compound  symmetry  functional  phonon-limited resistivity at 300 K [μΩ cm]
hexagonal Sc2AsSe  #194  DFT-r2SCAN  26.7
orthorhombic CaAg2  #74  DFT-r2SCAN  7.7